DFT results

Formula; Theory; Remark; Result
a-Ta2O5–HfO2–SrO–Lu2O3 (51.2 mol% Ta2O5, 27.9 mol% HfO2, 17.1 mol% SrO, 3.9 mol% Lu2O3); r2SCAN meta-GGA; a learned potential made the glass; DC dielectric constant 18.9
a-SiO2–Na2O–BaO (68.2 mol% SiO2, 17.6 mol% Na2O, 14.1 mol% BaO); r2SCAN with HSE06's shift; a learned potential made the glass; "computed Tauc gap 5.82 eV; index of refraction at 633 nm 1.543"
a-Sb48Te27Se15In10; r2SCAN with HSE06's shift; a learned potential made the glass; index of refraction at 1550 nm 5.159
a-In2O3–SnO2–ZnO–Ga2O3 (49.2 mol% In2O3, 20.6 mol% SnO2, 20.6 mol% ZnO, 9.5 mol% Ga2O3); r2SCAN meta-GGA; a learned potential made the glass; DC dielectric constant 15.4
a-SiO2-ZrO2 (molar ratio 90:10); r2SCAN+rVV10; a learned potential made the glass; "mass density (ρ) 2.489 g/cm3; Young's modulus 67.3 GPa; avg. CN of cations 4.13; avg. bond length 1.674 angstrom; formation energy E_f -3.02 eV atom⁻¹"
a-Al0.75Mg0.25O0.93N0.29; r2SCAN meta-GGA; a learned potential made the glass; DC dielectric constant 9.32
a-Al2O3–SiO2–Ta2O5 (55.2 mol% Al2O3, 40 mol% SiO2, 4.8 mol% Ta2O5); HSE06 hybrid DFT; a learned potential made the glass; computed bandgap energy with band tails included 5.48 eV
a-Si0.79Y0.21O0.55N0.9; r2SCAN meta-GGA; a learned potential made the glass; DC dielectric constant 9.94